Computed values

ullmannite-type IrSbSe (210) (space group P213)
functional: r2SCAN+rVV10
surface energy: 1.70 J/m²